DFT results

Q: What does ωB97M-V//ωB97X-D3(BJ) give for the gas-phase electron-impact dissociative ionization IrO(OH)2 + e⁻ → O⁺ + Ir(OH)2 + 2e⁻ (remark: not checked against measurements; includes a large, rough spin-orbit shift; a ground state's spin is unsure; spin-contaminated)?
A: The thermochemical threshold energy at 0 K is 18.38 eV.

Task: estimate the CCSD(T)//ωB97X-D3(BJ) result for the gas-phase electron-impact dissociative ionization SiH2I + e⁻ → I⁺ + SiH2 + 2e⁻ (remark: not checked against measurements).
Answer: thermochemical threshold energy at 0 K 12.44 eV

Q: What does PBE0-D3(BJ)//ωB97X-D3(BJ) give for the gas-phase ion-pair formation e⁻ + InMe(OH) → InMe⁺ + OH⁻ + e⁻ (remark: not checked against measurements)?
A: The thermochemical threshold energy at 0 K is 8.14 eV.

Q: What does PBE0-D3(BJ)//ωB97X-D3(BJ) give for the reaction SnF(NH2)3(g) + e⁻ → Sn(NH2)3⁺(g) + F(g) + 2e⁻ (remark: not checked against measurements; a structure keeps a stray imaginary mode)?
A: The thermochemical threshold energy at 0 K is 11.45 eV.

Q: What does r2SCAN-D4//ωB97X-D3(BJ) give for the gas-phase dissociative ionization e⁻ + Si(OMe)3(OtBu) → Si(OMe)3⁺ + OtBu + 2 e⁻ (remark: not checked against measurements)?
A: The thermochemical threshold energy at 0 K is 11.29 eV.

Task: estimate the CCSD(T)//ωB97X-D3(BJ) result for dissociative electron capture by gaseous SnBrI to give SnBr + I⁻ (remark: not checked against measurements).
Answer: thermochemical threshold energy at 0 K -0.32 eV

Q: What does r2SCAN-D4//ωB97X-D3(BJ) give for the gas-phase dissociative electron attachment e⁻ + HfH2F → HfHF + H⁻ (remark: not checked against measurements; a structure keeps a stray imaginary mode)?
A: The thermochemical threshold energy at 0 K is 2.57 eV.

Task: estimate the CCSD(T)//ωB97X-D3(BJ) result for the gas-phase dissociative ionization e⁻ + SiH2Me2 → SiHMe2 + H⁺ + 2 e⁻ (remark: not checked against measurements).
Answer: thermochemical threshold energy at 0 K 17.58 eV